SevenNet-l3i5 (machine-learned potential) predicts that BiNb₃Ta₂ (Amm2, No. 38) (remark: doubtful: it relaxed to a cell whose proportions differ from the given one's by over 8%) has a modulus of rigidity (Hill average) of 16.32 GPa, a polycrystalline Young's modulus (Hill) of 47.44 GPa, a largest normal-mode wavenumber at the simulation cell's Brillouin-zone center of 175.6 cm⁻¹, a mixing energy relative to Nb₅Bi and Ta₅Bi in the Cmmm structure of 24.15 meV/atom, a Voigt-Reuss-Hill Poisson ratio ν_VRH of 0.453 and an aggregate compressional wave velocity V_P of 3.961 km/s.
PBEsol gives SnZrFeLiO₆ (R3, No. 146) (remark: not the ground state) a modulus of rigidity (Hill average) of 58.04 GPa, a polycrystalline Young's modulus (Hill) of 152.7 GPa, an elastic stiffness c11 of 241.8 GPa, an elastic stiffness c12 of 116.8 GPa, an elastic stiffness c13 of 82.59 GPa and an elastic stiffness c33 of 203.8 GPa.
rVV10 predicts that ZrPtS2Se2 (C2/m) has a modulus of rigidity (Hill average) of 19.15 GPa, a polycrystalline Young's modulus (Hill) of 48.57 GPa and a Voigt-Reuss-Hill Poisson ratio ν_VRH of 0.268.
PET-OMAD-S (machine-learned potential) predicts that Pd₂SSe (P4̄m2, No. 115) has a modulus of rigidity (Hill average) of 12.48 GPa, a polycrystalline Young's modulus (Hill) of 35.83 GPa, an elastic stiffness c11 of 116.8 GPa, an elastic stiffness c12 of 49.88 GPa, an elastic stiffness c13 of 104.4 GPa and an elastic stiffness c33 of 208.3 GPa.
BLYP predicts that HgCaF₄ (P4/mmm, No. 123) has a modulus of rigidity (Hill average) of 28.79 GPa, a polycrystalline Young's modulus (Hill) of 78.44 GPa, an elastic stiffness c11 of 130.1 GPa, an elastic stiffness c12 of 83.33 GPa and an elastic stiffness c13 of 66.22 GPa.
PBEsol gives magnesium molybdate (I4₁/a, No. 88) a modulus of rigidity (Hill average) of 14.33 GPa, a polycrystalline Young's modulus (Hill) of 41.08 GPa, an elastic stiffness c11 of 173.1 GPa, an elastic stiffness c12 of 71.00 GPa and an elastic stiffness c13 of 78.49 GPa.
PET-MAD-S 1.6+D3(BJ) (machine-learned potential) gives RhLuF₆ (R3̄, No. 148) a modulus of rigidity (Hill average) of 23.19 GPa, a polycrystalline Young's modulus (Hill) of 52.78 GPa, an elastic stiffness c11 of 45.02 GPa, an elastic stiffness c12 of -3.55 GPa, an elastic stiffness c13 of 24.50 GPa and an elastic stiffness c33 of 72.94 GPa.
r2SCAN gives TaCu₃Se₂Te₂ (Cmm2, No. 35) a modulus of rigidity (Hill average) of 23.10 GPa, a polycrystalline Young's modulus (Hill) of 56.95 GPa, a Voigt-Reuss-Hill Poisson ratio ν_VRH of 0.232, an aggregate compressional wave velocity V_P of 3.168 km/s and an isotropic aggregate V_S of 1.871 km/s.